Simulation summary

With r²SCAN+rVV10, we obtain for SrBe$_2$P$_2$ (space group P$\bar{3}$m1) a mass per unit volume of 3.22 g/cm^3, a decomposition energy ΔE$_d$ (compound minus competing phases) of 41 meV per atom and an energy of cohesion of 4.17 eV atom⁻¹.

With r2SCAN, we obtain for the YPtSb(210) surface (space group F$\bar{4}$3m) an E$_{surf}$ of 1.30 J/m².

Calculations on CaP$_2$O$_6$N$_2$H$_6$ (space group P2$_1$/c) with HSE06 yield a calculated E$_{gap}$ of 7.45 eV.

Calculations on Co3NiCu8 (space group P3m1) with r2SCAN (remark: the magnetic order is undecided) yield a maximum magnetic moment on an individual atom of 2.00 μB and a μ_0M_s of 0.54 T.

With r2SCAN, we obtain for the Mn$_2$TaGa(110) surface (space group Fm$\bar{3}$m) an E$_{surf}$ of 1.79 J/m².

Calculations on Lu$_4$Ni$_3$Si$_3$I (space group P6$_3$/mmc) with r2SCAN yield a volume per atom of 19.4 Å^3/atom.

Calculations on AlIrCl6 (space group C2) with r²SCAN+rVV10 yield a mass per unit volume of 4.08 g/cm^3, a decomposition energy ΔE$_d$ (compound minus competing phases) of -8 meV per atom and an energy of cohesion of 3.70 eV atom⁻¹.

With r²SCAN+rVV10, we obtain for LiNO3 (space group P4332) a volume per atom of 16.3 Å^3/atom.

Calculations on Mn7As8 (space group Fm-3m) with r2SCAN yield an incompressibility of 71 GPa.

With HSE06 with spin-orbit coupling, we obtain for AgCuAl$_2$Te$_4$ (space group I$\bar{4}$) a difference between the direct and fundamental band gaps (HSE06+SOC) of 0.00 eV and a HSE06 band gap reduction due to spin-orbit coupling of 0.21 eV.

With r2SCAN, we obtain for Cs$_4$Rb$_8$Cu$_{12}$V$_7$SbO$_{32}$ (space group R3m) a shear modulus μ of 13 GPa and an elastic modulus (E) of 33 GPa.

With r2SCAN, we obtain for Ti$_{24}$S$_{25}$ (space group C2) a mass per unit volume of 4.35 g/cm^3, a decomposition energy ΔE$_d$ (compound minus competing phases) of 28 meV per atom, an energy of cohesion of 5.43 eV atom⁻¹ and a N(E$_F$) of 0.18 per eV per atom.

With HSE06, we obtain for Ag3TaO4 (space group P4122) a calculated smallest direct gap of 2.50 eV and a calculated SOC-corrected band gap of 2.17 eV.

Calculations on kravtsovite (PdAg$_2$S) with r2SCAN yield a net magnetic moment μ of 0.00 Bohr magnetons per atom.

With HSE06, we obtain for Li$_2$NdCuOTeS (space group Pmmn) (remark: 4f levels left out) a calculated E$_{gap}$ of 2.74 eV.

With r²SCAN+rVV10, we obtain for Ag$_2$MgSn$_2$Cl$_8$ (space group P$\bar{1}$) a calculated E$_{gap}$ of 3.27 eV.

With r²SCAN+U, we obtain for CuScTi$_{10}$O$_{22}$ (space group C2/m) a calculated E$_{gap}$ of 0.18 eV.

Calculations on the (001) surface of RbCuTe (space group P4/nmm) with r²SCAN+rVV10 yield an E$_{surf}$ of 0.18 J/m².

Calculations on H at an interstitial site (H$_{\mathrm{i}}$) in TiIr$_2$Zn (space group Fm$\bar{3}$m) with r2SCAN yield a binding energy of an extra hydrogen atom to the host lattice of -1.00 eV, an excess volume of the cell with one added H atom over the pristine cell of 4.3 Å3 and a change in total magnetic moment of the cell on adding one H atom of 0.00 μB.

With r²SCAN+rVV10, we obtain for the ordered Ta$_{1.5}$Nb$_{0.5}$S$_3$(10$\bar{1}$3) surface (space group P6$_3$22) (remark: may be polar) an E$_{surf}$ of 1.67 J/m².

With r2SCAN, we obtain for the (110) surface of FeNi24Ga4Si3 (space group Pm-3m) an E$_{surf}$ of 2.32 J/m².

With r²SCAN+rVV10, we obtain for Be2GeSiAs4 (space group C2) a formation energy of -0.27 eV atom⁻¹.

With r2SCAN, we obtain for Ba2Al2GeO3 (space group R32) a net magnetic moment μ of 0.00 Bohr magnetons per atom.

Calculations on ordered MgTe$_{0.8}$Se$_{0.2}$ (space group R3m) with HSE06+D3 yield a formation energy of -1.09 eV atom⁻¹.